DFT results

r2SCAN+U gives VTaO4 (space group I4_1md, #109) a formation energy of -3.0 eV/atom. r2SCAN with the gap of HSE06, with independent particles predicts that W3SnTi3Pb2O18 (space group P-1, #2) has a film's extinction coefficient k at 532 nm of 0.00 and a film's refractive index n at 532 nm of 2.67. HSE06 predicts that wurtsalt ZrZnN2 has a lattice thermal conductivity in its best direction at 300 K by the Boltzmann equation in HSE06 of 9.47 W/(m K). r2SCAN predicts that the (110) surface of Au2SnS2 (space group P21/c) (remark: perhaps lowered by a distortion) has a surface energy of 0.1 J/m2. r2SCAN gives Cd2Te3O8 (space group C2/c) a net magnetic moment of 0.0 μB/atom. r2SCAN gives the (11-20) face of InAgS2 (space group R-3m, #166) an ionization energy of 5.8 eV. r2SCAN gives zircon-type VYbO4 a free path beyond which half of the heat is carried at 300 K by the Boltzmann equation in r2SCAN of 19.6 nm and a share of the heat-carrying phonons' scattering that is by four-phonon collisions at 300 K by the Boltzmann equation in r2SCAN of 12.9 %. r2SCAN predicts that Li2BC5 (space group Cmcm) has a phonon-limited resistivity at 300 K along the best direction in r2SCAN of 4.21 μΩ cm, a ratio of the highest to the lowest resistivity by direction in r2SCAN of 4.01, a phonon-limited resistivity at 77 K by Ziman's formula in r2SCAN of 0.18 μΩ cm, a rise of the phonon-limited resistivity with temperature at 300 K of 0.669 % per K, a Drude lifetime of the electrons at 300 K in r2SCAN of 36.3 fs and a plasma energy in r2SCAN of 4.89 eV. r2SCAN gives Ba4LiGe2ON5 (space group P-1, #2) a shear modulus of 25 GPa and a Young's modulus of 67 GPa. Boltzmann equation in PET-MAD, on a structure that the potential relaxed and DFT didn't gives LaTiSbO6 (space group P312) (temperature: 300) a mean lattice thermal conductivity at 300 K by the Boltzmann equation in a learned potential of 5.44 W/(m K), a lattice thermal conductivity in its best direction at 300 K by the Boltzmann equation in a learned potential of 5.75 W/(m K), a lattice thermal conductivity in its worst direction at 300 K by the Boltzmann equation in a learned potential of 4.81 W/(m K), a ratio of the best direction's lattice thermal conductivity to the worst's at 300 K by the Boltzmann equation in a learned potential of 1.20, a mean lattice thermal conductivity with one isotope of each element at 300 K by the Boltzmann equation in a learned potential of 5.45 W/(m K) and a mean width of the phonons, as a share of their frequency, at 300 K by the Boltzmann equation in a learned potential of 1.97 %. r2SCAN predicts that the (110) face of HgMgSi (space group F-43m, #216) has a work function of 4.0 eV. Meep, on r2SCAN predicts that La3NiIr2P3 (space group I41md) (gap: HSE06, wavelength: 248, period: 100, width: 30, height: 150) has a wire-grid extinction ratio at 248 nm of 35.7 dB and a wire-grid transmittance at 248 nm of 43 %. r2SCAN, with a whole hole predicts that SiS2F12 (space group R-3, #148) (element: S, hole: whole) has a first inflection of the S K edge with a whole hole of 2477.6 eV, a first peak of the S K edge with a whole hole of 2478.0 eV, a cross-section at the first peak of the S K edge with a whole hole of 1.434 Mb and a tallest peak of the S K edge with a whole hole of 2478.0 eV. r2SCAN+rVV10 gives Ti4MgS7 (space group P-3m1, #164) a spin polarisation of the current, negative for the minority spin of 0.00 %, a root-mean-square Fermi velocity of 2.18 10⁵ m/s, a lowest plasma frequency of any direction of 0.01 eV, a resistivity times mean free path of 44.7 10⁻¹⁶ Ω m², a resistivity times mean free path, along the best axis of 29.8 10⁻¹⁶ Ω m² and a plasma frequency along a of 1.95 eV. r2SCAN+U predicts that V2O5 (space group Cc, #9) has a bulk modulus of 33 GPa. As measured, V2O5 (Pmmn) has a bulk modulus of 50 GPa. revTPSS gives AgGa4Al4 (space group I4/mmm) a net magnetic moment of 0.0 μB/atom. r2SCAN gives TlTe2O6 (space group C2/m, #12) a formation energy of -1.0 eV/atom. G0W0@r2SCAN predicts that BN (space group F-43m) has a theoretical excess of the least direct gap over the band gap by G0W0, before the exciton of 4.97 eV. r2SCAN predicts that AgSi4As3 (space group P-43m) has a net magnetic moment of 0.0 μB/atom. r2SCAN, from the optical spectrum predicts that Pt3LaCa6 (space group P6_3mc, #186) has a plasma energy of the free electrons of 1.84 eV. r2SCAN gives the (110) face of VO (space group Cmcm, #63) a surface energy of 1.7 J/m2. HSE06 predicts that Ga2ZnIr2RuGe2 (space group Pnn2, #34) (temperature: 300) has a share of the heat-carrying phonons' scattering that is by four-phonon collisions at 300 K by the Boltzmann equation in HSE06 of 7.6 % and a free path beyond which half of the heat is carried at 300 K by the Boltzmann equation in HSE06 of 29.2 nm. r2SCAN predicts that SnGa2MoTa8 (space group Cccm, #66) has a volume of 17 Å³/atom. vdW-DF-cx gives Y2SbTe4 (space group R-3m, #166) a theoretical band gap of 0.0 eV.